At the HSE06 on r²SCAN geometries level, a Ga atom (bonded to 4 O; 2.93 Å from the defect) at an O vacancy holding one H (charge -1; as H on metal; the missing O was bonded to 2 In and 1 Ga; nearest metals Ga at 1.8 Å, In at 1.8 Å, In at 2.0 Å, Ga at 3.2 Å and Ga at 3.2 Å) in amorphous In-Ga-Zn oxide (In:Ga:Zn = 1:3:2) (remark: such values missed their lab check; a learned potential made the glass; it may ionize in a larger cell; metals trap two of the electrons, and in HSE06 such forms are almost never as stable as charge +1) shows a C_Q (e²qQ/h) of ⁷¹Ga of 14.6 MHz.

At the LAK on r²SCAN geometries level, a Ga atom (neighbours O at 1.82, 1.84, 1.86 and 1.91 Å; nearest metal Ga at 2.97 Å; 2.85 Å from the defect) at an O vacancy (charge +2; the missing O was bonded to 3 Ga; nearest metals Ga at 2.6 Å, Ga at 2.8 Å, Ga at 2.8 Å, Ga at 3.0 Å and Ga at 3.2 Å) in amorphous Ga2O3 (remark: such values missed their lab check; a learned potential made the glass; the sign means little, as η is near 1) shows a C_Q (e²qQ/h) of ⁷¹Ga of -19.2 MHz and an asymmetry parameter η of the electric field gradient tensor of 0.96.

According to r²SCAN with semicore states, a Ga atom (bonded to 4 O at 1.83 to 1.86 Å) in amorphous-phase InGaZnO4 (undefected host, quenched structure no. 5) (remark: such values missed their lab check; a learned potential made the glass) has a C_Q (e²qQ/h) of ⁷¹Ga of -10.1 MHz.

According to r2SCAN, a Ga atom (bonded to 5 O; 3.20 Å from the defect) at interstitial H (charge -1; as H on metal; nearest metals Zn at 1.6 Å, Ga at 1.8 Å, In at 3.1 Å, Ga at 3.2 Å and Ga at 3.2 Å) in a-InGaZnO (In:Ga:Zn = 1:2:1) (remark: such values missed their lab check; a learned potential made the glass; usually not the lowest form at this charge) has a C_Q (e²qQ/h) of ⁷¹Ga of 13.2 MHz and an asymmetry parameter η of the electric field gradient tensor of 0.58.

According to HSE06 on r²SCAN geometries, a Ga atom (bonded to 4 O at 1.82 to 1.88 Å) (the higher in coupling of 2 such) in a-InGaZnO (In:Ga:Zn = 2:1:2) (undefected host, quenched structure no. 1) (remark: such values missed their lab check; a learned potential made the glass) has a C_Q (e²qQ/h) of ⁷¹Ga of -12.1 MHz.

According to LAK on r²SCAN geometries, a Ga atom (bonded to 5 O at 1.84 to 2.10 Å) in a-In-Ga-O (cation ratio In:Ga = 1:1) (undefected host, quenched structure no. 2) (remark: such values missed their lab check; a learned potential made the glass; the sign means little, as η is near 1) has a C_Q (e²qQ/h) of ⁷¹Ga of -16.2 MHz.

At the LAK on r²SCAN geometries level, a Ga atom (bonded to 4 O; 3.66 Å from the defect) at interstitial H (charge +1; as a hydroxyl; nearest metals Ga at 2.4 Å, Zn at 2.8 Å, In at 2.8 Å, In at 3.4 Å and In at 3.5 Å) in amorphous In-Ga-Zn oxide (In:Ga:Zn = 2:3:1) (remark: such values missed their lab check; a learned potential made the glass) shows a C_Q (e²qQ/h) of ⁷¹Ga of 23.6 MHz.

At the r2SCAN level, a Ga atom (bonded to 4 O; 3.34 Å from the defect) at an O vacancy (charge 0; the missing O was bonded to 2 Ga and 1 Zn; nearest metals Ga at 1.6 Å, Ga at 1.8 Å, Zn at 2.5 Å, Ga at 3.0 Å and Ga at 3.3 Å) in a-Ga-Zn-O (cation ratio Ga:Zn = 5:1) (remark: such values missed their lab check; a learned potential made the glass) shows a C_Q (e²qQ/h) of ⁷¹Ga of -7.9 MHz and an asymmetry parameter η of the electric field gradient tensor of 0.76.

According to r2SCAN, a Ga atom (with a share of the trapped electrons; neighbours O at 1.88, 1.89 and 1.96 Å; nearest metal Zn at 2.46 Å; 2.29 Å from the defect) at interstitial H (charge -1; as a hydroxyl; nearest metals Ga at 2.3 Å, Zn at 2.3 Å, Zn at 2.4 Å, Zn at 2.6 Å and Zn at 2.7 Å) in a-Ga-Zn-O (cation ratio Ga:Zn = 1:2) (remark: such values missed their lab check; a learned potential made the glass; metals trap two of the electrons, and in HSE06 such forms are almost never as stable as charge +1; includes a lasting rearrangement of the glass) has a C_Q (e²qQ/h) of ⁷¹Ga of -20.5 MHz and an asymmetry parameter η of the electric field gradient tensor of 0.85.

At the LAK on r²SCAN geometries level, a Ga atom (bonded to 4 O; 2.51 Å from the defect) at interstitial H (charge -1; as a hydroxyl; nearest metals Zn at 2.3 Å, Ga at 2.5 Å, Zn at 2.6 Å, In at 2.8 Å and Zn at 2.9 Å) in amorphous In-Ga-Zn oxide (In:Ga:Zn = 4:2:3) (remark: such values missed their lab check; a learned potential made the glass; it may ionize in a larger cell; metals trap two of the electrons, and in HSE06 such forms are almost never as stable as charge +1; includes a lasting rearrangement of the glass) shows a C_Q (e²qQ/h) of ⁷¹Ga of 18.0 MHz.

According to HSE06 on r²SCAN geometries, a Ga atom (bonded to 4 O; 3.49 Å from the defect) at an O vacancy holding one H (charge -1; as H on metal; the missing O was bonded to 2 Ga and 1 Zn; nearest metals Ga at 1.3 Å, Ga at 2.0 Å, Zn at 2.1 Å, Ga at 3.1 Å and Ga at 3.3 Å) in amorphous Ga-Zn oxide (Ga:Zn = 2:1) (remark: such values missed their lab check; a learned potential made the glass; metals trap two of the electrons, and in HSE06 such forms are almost never as stable as charge +1) has a C_Q (e²qQ/h) of ⁷¹Ga of -10.3 MHz.

According to r2SCAN, a Ga atom (neighbours O at 1.82, 1.86 and 1.94 Å; H at 1.56 Å; nearest metal Ga at 3.02 Å; 1.56 Å from the defect) at an O vacancy holding one H (charge +1; as H on metal; the missing O was bonded to 3 Ga; nearest metals Ga at 1.8 Å, Ga at 2.3 Å, Ga at 2.8 Å, Ga at 3.0 Å and Ga at 3.1 Å) in a-InGaZnO (In:Ga:Zn = 1:4:1) (remark: such values missed their lab check; a learned potential made the glass; the sign means little, as η is near 1) has a C_Q (e²qQ/h) of ⁷¹Ga of -25.5 MHz and an asymmetry parameter η of the electric field gradient tensor of 0.92.

According to LAK on r²SCAN geometries, a Ga atom (bonded to 5 O; 2.85 Å from the defect) at an O vacancy holding two H (charge 0; as two H on metals; the missing O was bonded to 3 Ga; nearest metals Ga at 2.0 Å, Ga at 2.0 Å, Ga at 2.5 Å, Ga at 3.2 Å and Ga at 3.6 Å) in a-In-Ga-O (cation ratio In:Ga = 1:5) (remark: such values missed their lab check; a learned potential made the glass; the sign means little, as η is near 1) has a C_Q (e²qQ/h) of ⁷¹Ga of 17.7 MHz.

At the r2SCAN level, a Ga atom (bonded to 5 O at 1.88 to 2.06 Å) in a-InGaZnO (In:Ga:Zn = 1:3:6) (undefected host, quenched structure no. 3) (remark: such values missed their lab check; a learned potential made the glass) shows a C_Q (e²qQ/h) of ⁷¹Ga of -6.5 MHz and an asymmetry parameter η of the electric field gradient tensor of 0.28.

According to LAK on r²SCAN geometries, a Ga atom (bonded to 4 O; 3.30 Å from the defect) at interstitial H (charge -1; as a hydroxyl; nearest metals In at 2.7 Å, In at 2.7 Å, In at 2.7 Å, Ga at 2.8 Å and In at 3.2 Å) in a-In-Ga-O (cation ratio In:Ga = 3:1) (remark: such values missed their lab check; a learned potential made the glass; metals trap two of the electrons, and in HSE06 such forms are almost never as stable as charge +1; includes a lasting rearrangement of the glass) has a C_Q (e²qQ/h) of ⁷¹Ga of 15.6 MHz.

At the r²SCAN with semicore states level, a Ga atom (bonded to 4 O at 1.82 to 1.89 Å) (the 3rd highest in coupling of 3 such) in a-Ga-Zn-O (cation ratio Ga:Zn = 1:1) (undefected host, quenched structure no. 1) (remark: such values missed their lab check; a learned potential made the glass) shows a C_Q (e²qQ/h) of ⁷¹Ga of -18.9 MHz.

At the LAK on r²SCAN geometries level, a Ga atom (bonded to 4 O at 1.78 to 1.90 Å) in a-InGaZnO (In:Ga:Zn = 2:2:1) (undefected host, quenched structure no. 7) (remark: such values missed their lab check; a learned potential made the glass) shows a C_Q (e²qQ/h) of ⁷¹Ga of -20.0 MHz.